DFT results

MgMnCr4Se8 (space group #216)
functional: r2SCAN
rms displacement along one axis at 298 K (Mg): 0.099 Å
rms displacement along one axis at 298 K (Mn): 0.097 Å
rms displacement along one axis at 298 K (Cr): 0.084 Å
rms displacement along one axis at 298 K (Se): 0.088 Å

Gd4Al4O11 (space group #6)
functional: r2SCAN
rms displacement along one axis at 298 K (Gd): 0.065 Å
rms displacement along one axis at 298 K (Al): 0.058 Å
rms displacement along one axis at 298 K (O): 0.070 Å

LiVO2 (space group #12)
functional: r2SCAN+U
rms displacement along one axis at 298 K (Li): 0.117 Å
rms displacement along one axis at 298 K (V): 0.060 Å
rms displacement along one axis at 298 K (O): 0.071 Å

ZrS2 (space group #186)
functional: r2SCAN+rVV10
rms displacement along one axis at 298 K (Zr): 0.096 Å
rms displacement along one axis at 298 K (S): 0.086 Å

Ba2SrAl2As4 (space group #12)
functional: r2SCAN+rVV10
rms displacement along one axis at 298 K (Ba): 0.110 Å
rms displacement along one axis at 298 K (Sr): 0.097 Å
rms displacement along one axis at 298 K (Al): 0.097 Å
rms displacement along one axis at 298 K (As): 0.095 Å

YbAuSb (space group #186)
functional: r2SCAN
rms displacement along one axis at 298 K (Yb): 0.121 Å
rms displacement along one axis at 298 K (Au): 0.156 Å
rms displacement along one axis at 298 K (Sb): 0.102 Å

Ge3Si (space group #115)
functional: r2SCAN
rms displacement along one axis at 298 K (Ge): 0.082 Å
rms displacement along one axis at 298 K (Si): 0.082 Å

Co2FeGeO6 (space group R3)
functional: r2SCAN+U
rms displacement along one axis at 298 K (Co): 0.058 Å
rms displacement along one axis at 298 K (Fe): 0.061 Å
rms displacement along one axis at 298 K (Ge): 0.054 Å
rms displacement along one axis at 298 K (O): 0.066 Å

K3Y2ScS6 (space group #12)
functional: r2SCAN+rVV10
rms displacement along one axis at 298 K (K): 0.118 Å
rms displacement along one axis at 298 K (Y): 0.085 Å
rms displacement along one axis at 298 K (Sc): 0.088 Å
rms displacement along one axis at 298 K (S): 0.090 Å

LaBiSe3 (space group #11)
functional: r2SCAN+rVV10
rms displacement along one axis at 298 K (La): 0.100 Å
rms displacement along one axis at 298 K (Bi): 0.111 Å
rms displacement along one axis at 298 K (Se): 0.105 Å

YAsSe (space group #62)
functional: r2SCAN
rms displacement along one axis at 298 K (Y): 0.078 Å
rms displacement along one axis at 298 K (As): 0.084 Å
rms displacement along one axis at 298 K (Se): 0.077 Å

GaGeO3 (space group #162)
functional: r2SCAN
rms displacement along one axis at 298 K (Ga): 0.067 Å
rms displacement along one axis at 298 K (Ge): 0.060 Å
rms displacement along one axis at 298 K (O): 0.075 Å

Ca3Cr2Si3O12 (space group Ia-3d)
functional: r2SCAN+U
rms displacement along one axis at 298 K (Ca): 0.071 Å
rms displacement along one axis at 298 K (Cr): 0.054 Å
rms displacement along one axis at 298 K (Si): 0.055 Å
rms displacement along one axis at 298 K (O): 0.068 Å

TiGeSb (space group #129)
functional: r2SCAN
rms displacement along one axis at 298 K (Ti): 0.066 Å
rms displacement along one axis at 298 K (Ge): 0.072 Å
rms displacement along one axis at 298 K (Sb): 0.073 Å

Sc3MgO (space group #221)
functional: r2SCAN
rms displacement along one axis at 298 K (Sc): 0.078 Å
rms displacement along one axis at 298 K (Mg): 0.082 Å
rms displacement along one axis at 298 K (O): 0.078 Å

CoGaAlO4 (space group P41)
functional: r2SCAN+U
rms displacement along one axis at 298 K (Co): 0.063 Å
rms displacement along one axis at 298 K (Ga): 0.057 Å
rms displacement along one axis at 298 K (Al): 0.058 Å
rms displacement along one axis at 298 K (O): 0.065 Å

MgCO3 (space group #150)
functional: r2SCAN
rms displacement along one axis at 298 K (Mg): 0.078 Å
rms displacement along one axis at 298 K (C): 0.071 Å
rms displacement along one axis at 298 K (O): 0.084 Å

K6SnBr8 (space group #148)
functional: r2SCAN+rVV10
rms displacement along one axis at 298 K (K): 0.174 Å
rms displacement along one axis at 298 K (Sn): 0.145 Å
rms displacement along one axis at 298 K (Br): 0.170 Å

Ag2CdSiTe4 (space group I-42m)
functional: r2SCAN+rVV10
rms displacement along one axis at 298 K (Ag): 0.192 Å
rms displacement along one axis at 298 K (Cd): 0.161 Å
rms displacement along one axis at 298 K (Si): 0.115 Å
rms displacement along one axis at 298 K (Te): 0.139 Å

Fe5Ni4 (space group I4/mmm)
functional: r2SCAN
rms displacement along one axis at 298 K (Fe): 0.071 Å
rms displacement along one axis at 298 K (Ni): 0.074 Å

K2Mn(SO4)2·2H2O (space group P-1)
functional: r2SCAN+U
rms displacement along one axis at 298 K (K): 0.142 Å
rms displacement along one axis at 298 K (Mn): 0.109 Å
rms displacement along one axis at 298 K (H): 0.189 Å
rms displacement along one axis at 298 K (S): 0.104 Å
rms displacement along one axis at 298 K (O): 0.134 Å

AgZnNiF6 (space group #15)
functional: r2SCAN+U
rms displacement along one axis at 298 K (Ag): 0.089 Å
rms displacement along one axis at 298 K (Zn): 0.098 Å
rms displacement along one axis at 298 K (Ni): 0.091 Å
rms displacement along one axis at 298 K (F): 0.116 Å

Sr4Fe4O11 (space group #65)
functional: r2SCAN+U
rms displacement along one axis at 298 K (Sr): 0.081 Å
rms displacement along one axis at 298 K (Fe): 0.060 Å
rms displacement along one axis at 298 K (O): 0.087 Å

Ba2La2Se5 (space group #64)
functional: r2SCAN+rVV10
rms displacement along one axis at 298 K (Ba): 0.104 Å
rms displacement along one axis at 298 K (La): 0.094 Å
rms displacement along one axis at 298 K (Se): 0.102 Å

YSc2In3Se6 (space group C2/m)
functional: r2SCAN+rVV10
rms displacement along one axis at 298 K (Y): 0.103 Å
rms displacement along one axis at 298 K (Sc): 0.102 Å
rms displacement along one axis at 298 K (In): 0.194 Å
rms displacement along one axis at 298 K (Se): 0.105 Å

MgCoCr4O8 (space group #119)
functional: r2SCAN+U
rms displacement along one axis at 298 K (Mg): 0.069 Å
rms displacement along one axis at 298 K (Co): 0.067 Å
rms displacement along one axis at 298 K (Cr): 0.057 Å
rms displacement along one axis at 298 K (O): 0.067 Å

BaIn2(P2O7)2 (space group #15)
functional: r2SCAN
rms displacement along one axis at 298 K (Ba): 0.141 Å
rms displacement along one axis at 298 K (In): 0.074 Å
rms displacement along one axis at 298 K (P): 0.076 Å
rms displacement along one axis at 298 K (O): 0.104 Å

AgMgCr4Se8 (space group #216)
functional: r2SCAN
rms displacement along one axis at 298 K (Ag): 0.117 Å
rms displacement along one axis at 298 K (Mg): 0.109 Å
rms displacement along one axis at 298 K (Cr): 0.097 Å
rms displacement along one axis at 298 K (Se): 0.098 Å

CaZr(BO3)2 (space group #148)
functional: r2SCAN
rms displacement along one axis at 298 K (Ca): 0.085 Å
rms displacement along one axis at 298 K (Zr): 0.068 Å
rms displacement along one axis at 298 K (B): 0.076 Å
rms displacement along one axis at 298 K (O): 0.088 Å

Mg2SiSe4 (space group #62)
functional: r2SCAN
rms displacement along one axis at 298 K (Mg): 0.117 Å
rms displacement along one axis at 298 K (Si): 0.091 Å
rms displacement along one axis at 298 K (Se): 0.099 Å

melilite-type Eu2MnSi2O7
functional: r2SCAN+U
rms displacement along one axis at 298 K (Eu): 0.095 Å
rms displacement along one axis at 298 K (Mn): 0.090 Å
rms displacement along one axis at 298 K (Si): 0.078 Å
rms displacement along one axis at 298 K (O): 0.106 Å

NaBrO3 (space group #198)
functional: r2SCAN
rms displacement along one axis at 298 K (Na): 0.135 Å
rms displacement along one axis at 298 K (Br): 0.105 Å
rms displacement along one axis at 298 K (O): 0.140 Å